Calculated properties

## (100)-oriented CsO2Cl surface in Cmcm, no. 63, thickness t = 9.7 Å
HSE06 results
calculated minimum direct band gap: 4.237 eV

## TlHF2, (100) film, ~9 Å thick, indexed on the ordered crystal's axes, outermost F replaced by Cl
HSE06 results
calculated minimum direct band gap: 3.961 eV

## LiCaCoH6, (110) film, about 9 Å thick, with F for the outermost H
PBEsol results
calculated minimum direct band gap: 1.654 eV

## NbAsO5 in P4/n, no. 85
HSE06 results
calculated minimum direct band gap: 5.345 eV